First-principles data

Task: estimate the DFT-r2SCAN result for the recoil ejection of AlCl from the surface of chlorinated α-Al2O3(0001), with 5.1 terminal Cl and 5.1 bridging OH per nm² (kick along the outward normal to the group fragment of 1 Al and 1 Cl as a whole, which has 3 Al-O bonds to the surface and whose Al lies 2.09 Å below the highest atom, 1.37 nm² cell at 0 K).
Answer: mean length of its Al-O bonds to the surface (before the kick) 1.78 Å, Al-Cl bond length within the group (before the kick) 2.09 Å, total Bader charge of the group (before the kick) 1.66 e, Bader charge of the kicked Al (before the kick) 2.45 e and mean Bader charge of the O bonded to it (before the kick) -1.61 e